At the LAK ΔSCF on r2SCAN geometries level, an In atom (neighbours O at 2.15, 2.17, 2.23, 2.24 and 2.26 Å; H at 1.74 Å; nearest metal Zn at 3.00 Å; 1.74 Å from the defect) at an O vacancy holding one H (charge -1; as H on metal; the missing O was bonded to 1 In, 1 Ga and 1 Zn; nearest metals Zn at 1.7 Å, Ga at 1.7 Å, In at 2.3 Å, In at 2.8 Å and Zn at 3.2 Å) in amorphous InGaZnO_x (In/Ga/Zn molar ratio 2/1/3) (remark: not checked against measurements; a learned potential made the glass; it may ionize in a larger cell; metals trap two of the electrons, and in HSE06 such forms are almost never as stable as charge +1; without the cell's charged background, about 0.2 eV higher per unit of positive charge) shows a core-level In 3d binding-energy shift (relative to its element's mean in the defect-free film) of -0.93 eV.
At the r2SCAN on HSE06 geometries level, a Sc dopant on an Al site neighboring a B dopant on an Al site in wurtzite AlN (charge -1, spin 1/2, about C1 symmetry, nucleus: Al with 4 N at 1.82 to 1.90 Å, 3.25 Å from the atom with the most spin) shows a quadrupole coupling eQVzz/h of ²⁷Al of -4.29 MHz and a net spin on the atom (in its Voronoi cell) of 0.012 electrons.
At the DD-PBE0 on HSE06 geometries level, a N dopant on an O site neighboring a Cu dopant on a Zn site in wurtzite ZnO (P63mc, hexagonal) (charge +3, spin 1/2, about Cs symmetry, nucleus: Cu with 2 O at 1.81 Å and 1 N at 1.88 Å, part of the defect, 1.88 Å from the atom with the most spin) (remark: transition-metal guests' couplings missed their lab check; may be spin-contaminated; much of the isotropic part may be the PAW potential's error; the orbital term is left out, and may be large) shows an isotropic ⁶³Cu hyperfine coupling a of 31.0 MHz.
According to r2SCAN+rVV10, a loss peak (mostly the Si-H stretch of SiH bonded to three Si) in the infrared difference spectrum (after less before, reacting groups only, field normal to the surface, 20 cm-1 line width) of the step SiH2Cl2(g) → SiH2Cl* + Cl* (at two neighbouring top atoms (bare Si and bare Si)) on Si(111) slab with H atoms on the remaining surface sites (in-plane cell area of 1.2 nm²) (remark: the product may have lower forms) has a harmonic wavenumber of 2147 cm-1.
According to r2SCAN-D4/SMD//B3LYP-D4, the wet-etch step in which aqueous NH2O⁻ cleaves the Ge-H bond of the Ge cluster model Ge(GeH3)3-H (explicit solvation by 3 extra waters, 1 molar etchant, direct channel, not via an adduct) (remark: this method missed its lab check; the change with temperature is unreliable; ωB97M-V's barriers for Ge and SiGe are far above those from measured etch rates) has a log10 of the Eyring rate per bond in s⁻¹ (80 °C, 1 mol/L of etchant) of -5.0.
At the DD-RSH-CAM level, a Bi dopant on a Be site in bromellite (BeO) (remark: a further charge may be stable) shows a highest stable charge of 3 e and a lowest stable charge of -5 e.
According to LC-ωPBE-D3(BJ)/SMD//B3LYP-D4 with no outer waters, the aqueous conversion of [Ce(C5HF6O2)(H2O)6]²⁺ (square antiprismatic, doublet, ligand bound by 2 carbonyl O) to [Ce(C5HF6O2)(H2O)5]²⁺ (pentagonal bipyramidal, doublet, ligand bound by 2 carbonyl O) (balanced by liquid water; ligand, in any protonation state: hexafluoroacetylacetonate) (remark: not checked against measurements) has a standard Gibbs energy change at 25 °C of 8.0 kJ/mol.
According to DFT (r2SCAN), an O atom (bonded to 1 In and 2 Ga; 3.68 Å from the defect) at interstitial H (charge -1; as a hydroxyl; nearest metals Ga at 2.2 Å, Ga at 2.7 Å, Ga at 2.7 Å, Ga at 2.8 Å and In at 3.0 Å) in amorphous InGaZnO_x (In/Ga/Zn molar ratio 1/4/1) (remark: such values missed their lab check; a learned potential made the glass; metals trap two of the electrons, and in HSE06 such forms are almost never as stable as charge +1; includes a lasting rearrangement of the glass) has a quadrupole coupling C_Q of ¹⁷O of 5.24 MHz and a field-gradient asymmetry η of 0.78.
At the HSE06 ΔSCF on r2SCAN geometries level, a Zn atom (neighbours O at 1.90, 1.97 and 2.02 Å; H at 1.64 Å; nearest metal Zn at 2.72 Å; 1.64 Å from the defect) at an O vacancy with one H 2.3 Å away (charge -1; as H on metal; the missing O was bonded to 1 In, 1 Ga and 1 Zn; the metals nearest to the vacant site are Ga at 1.6 Å, In at 1.8 Å, Zn at 2.6 Å, Zn at 2.9 Å and Ga at 3.4 Å) in amorphous InGaZnO_x (In/Ga/Zn molar ratio 2/1/1) (remark: not checked against measurements; a learned potential made the glass; metals trap two of the electrons, and in HSE06 such forms are almost never as stable as charge +1; without the cell's charged background, about 0.2 eV higher per unit of positive charge) shows a core-level Zn 2p binding-energy shift (relative to its element's mean in the defect-free film) of -0.53 eV.
At the r2SCAN+rVV10 level, the etch step (*NH)SiF(CH3)2 + HCl(g) → *NH2 + SiClF(CH3)2(g) (HCl breaking the last Si-N back bond) on low-cristobalite SiO2(101) carrying 4.9 single silanol (≡Si–OH) sites per nm² (simulation cell of 1.63 nm²) (remark: this method missed its lab check on barriers; a higher saddle may lie on the way; the saddle covers only a later part of the step; the saddle covers only part of the step) shows a reverse barrier (from the adsorbed products) of 0.68 eV.
According to DFT (r2SCAN), an interstitial F atom neighboring an Al dopant on a Ga site in InGaZnO4 (P2/m, monoclinic) (ordered cations, spin moment of 3 μB in the +2 charge state and 2 μB in the +1 charge state) (remark: the same atoms are lower as another defect; one charge would lose its carrier to a band; depends on the cell's size; such values missed their lab check) has a relaxation energy (charge +2, from the geometry of charge +1) of 0.28 eV, a Huang Rhys factor (charge +2, from the geometry of charge +1) of 5.0, an effective phonon energy (charge +2, along the +2/+1 configuration coordinate) of 16 meV, a relaxation energy (charge +1, from the geometry of charge +2) of 0.29 eV, a Huang Rhys factor (charge +1, from the geometry of charge +2) of 5.2 and an effective phonon energy (charge +1, along the +2/+1 configuration coordinate) of 19 meV.
According to hybrid DFT (HSE06), interstitial O near the interface of SiO2 on Si0.5Ge0.5(001) strained to Si (depth 0.1 Å in Si0.5Ge0.5 (interface 1), 2-fold Si coordination for q = 0, 2-fold for q = -2) (remark: one site in one model; shallow levels aren't counted) has a stable charge across the gap of Si0.5Ge0.5 of 0.00 e.